compound; symmetry; functional; B0 [GPa]
Ti6Al2O; P-3m1; r²SCAN; 140